AgAlSiSe4 (#82)
functional: r2SCAN+D3(BJ)
remark: doubtful: it includes the strain energy of another functional's geometry
ΔHf: -0.6 eV/atom

In2F3 (#12), (010) surface, d_slab = 6.5 Å
functional: r2SCAN
surface energy γ: 0.3 J m⁻²

TeSeF (#2), isolated sheet, number of layers: 1
functional: rVV10
remark: doubtful
work function Φ: 5.5 eV

Fe7GaN2 (#225)
functional: PBEsol+DMFT
largest persistent d-electron local moment in the paramagnet: 2.758 μB
largest unscreened (instantaneous) d-shell local moment: 2.914 μB

grossite monocalcium dialuminate, Ni dopant on an Al site (Ni_Al) (site 2 of 2), 1 out of 16
functional: HSE06
computed maximum gap around the Fermi energy: 3.392 eV
computed energy gap between occupied and unoccupied states: 3.392 eV
net spin magnetic moment per cell: 3 μB
largest single-site spin moment (m_max): 2.082 μB

Mg3Nb6O11 (#164), Lu dopant on a Mg site (Lu_Mg) (6-fold site), 1 out of 6
functional: r2SCAN
lattice parameter a: 6.057 angstrom
lattice parameter c: 7.573 angstrom
average distance from the dopant site to its 6 nearest neighbors: 2.180 angstrom
change in cell volume per atom: 1.702 %

barium nickel trioxide (#186), Ir dopant on a Ni site (Ir_Ni), 1 out of 6
functional: vdW-DF2
net spin magnetic moment per cell: 1 μB
largest single-site spin moment (m_max): 0.609 μB

Hf3Rh2PdGaAl2 (#38)
functional: PET-MAD-S 1.6 (machine-learned potential)
incompressibility: 153 GPa

FeCo2Ni (#99), (110) surface, d_slab = 3.5 Å
functional: PBEsol
work function Φ: 4.8 eV

Co3NiAl4 (#123), neutral Al monovacancy (V_Al) (next to 8 Co), 32-site supercell
functional: HSE12s
remark: doubtful
net spin magnetic moment per cell: 12.4 μB

HfTaNb2C4 (#160)
functional: PBEsol
incompressibility: 308 GPa

ordered GaAs0.25Sb0.75 (#8), Al dopant on a Ga site (Al_Ga) (site 2 of 6), x_Al = 12.5%
functional: evGW0@r2SCAN
computed maximum gap around the Fermi energy: 0.886 eV
computed energy gap between occupied and unoccupied states: 0.886 eV
measured: undoped GaAs0.25Sb0.75 (alloy, F-43m): band gap = 0.68 eV (polycrystal, 300 K, optical)

PtPd5GeSi2 (#38)
functional: SevenNet-l3i5 (machine-learned potential)
incompressibility: 169 GPa

Ga4BP5 (#160), neutral P monovacancy (V_P) (site 1 of 5), 40-site supercell
functional: LDA
remark: doubtful: the moment doesn't fit the electron count, so bands are partly filled on this k-mesh
net spin magnetic moment per cell: 0.779 μB
largest single-site spin moment (m_max): 0.190 μB

Y2CoS2Te2O14 (#2), Lu dopant on an Y site (Lu_Y), 1 out of 4
functional: r2SCAN
energy of substitution: 0.3 eV

Sr2PtZn7 (C222)
functional: PBEsol
remark: doubtful
mean density of states in a window of roughly ±0.4 eV centred on EF: 0.443 states/eV per atom

Pd8SbTe2 (C2/m), (100) surface, 7.1 Å film
functional: optPBE-vdW
work function Φ: 4.7 eV

AgCuAl2Se4 (#121), (100) surface, d_slab = 14.0 Å
functional: HISS+SOC
computed direct band gap: 1.780 eV

Cd3ZnS3Se (#8), Ga dopant on a Zn site (Ga_Zn), 1 out of 4
functional: r2SCAN
lattice parameter a: 15.25 angstrom
unit cell dimension b: 4.139 angstrom
lattice parameter c: 7.135 angstrom
average distance from the dopant site to its 4 nearest neighbors: 2.462 angstrom
change in cell volume per atom: 1.122 %

Fe8N, slab cut parallel to the (101) plane, ≈8-Å-thick layer
functional: HSE06
mean density of states in a window of roughly ±0.2 eV centred on EF: 0.323 states/eV per atom
degree of spin polarisation around EF: -44.93 %
largest single-site spin moment (m_max): 3.180 μB

Hf2SiGeO8 (#119)
functional: HSE06
ΔHf: -3.1 eV/atom

Fe4Ir2GaGe (#115), Pb dopant on a Ga site (Pb_Ga), 1 out of 4
functional: PBEsol
remark: doubtful
net spin magnetic moment per cell: 39.24 μB

USbSe (#129), (100) surface, d_slab = 10.2 Å
functional: LDA
work function Φ: 4.1 eV

Ca2SnS4 (#40), neutral interstitial S (S_i), 28-atom simulation cell, with respect to the elemental phases
functional: PBEsol
ΔEf: 0.8 eV